Simulation summary

MnVNb2 (space group Fm-3m, no. 225) / SCAN / density of states within about 0.2 eV of the Fermi level 1.067 states/eV per atom / mean Fermi velocity 4.278 10⁵ m/s
Cr3Si (trichromium silicide) (space group Fm-3m, no. 225), +1.6% [001] uniaxial strain, lateral dimensions fixed / r²SCAN (remark: doubtful) / lowest optical phonon at the zone centre (negative if imaginary) 200.8 cm⁻¹
CuAg2Mg (space group I4/mmm, no. 139) / HSE06 / lowest optical phonon at the zone centre (negative if imaginary) 85.72 cm⁻¹
Pt5Mn (space group P2/m, no. 10) / MACE-MPA-0 (machine-learned potential) / volume 15.3 Å³ per atom
Al3InAsSb3 (space group R3m, no. 160) / LDA / elastic constant C13 31.25 GPa / elastic constant C33 108.8 GPa / elastic constant C44 27.62 GPa / Poisson's ratio (Hill average) 0.270 / Vickers hardness (empirical estimate) 4.681 GPa / longitudinal speed of sound in a polycrystal 4.571 km/s
PdMgSrSi2 (space group I-4m2, no. 119) / HSE06 / formation energy -0.59 eV per atom
D022 zirconium trialuminide / PBEsol (remark: without LO-TO splitting) / highest zone-center phonon 340 cm⁻¹
cubic perovskite rubidium calcium bromide / HSE06 (remark: without LO-TO splitting) / highest zone-center phonon 201 cm⁻¹
Ni2TiAs2 (space group P-3m1, no. 164) / PET-OMat-S (machine-learned potential) / volume 15.2 Å³ per atom
Hg4MgS5 (space group R-3m) / r²SCAN / volume 20.4 Å³ per atom
BiLi4Cs2Sb (space group Pmm2, no. 25) / r²SCAN / formation energy -0.67 eV per atom
Al6Pt4NbTa (space group I4/mmm, no. 139) / r2SCAN+rVV10 / volume 15.1 Å³ per atom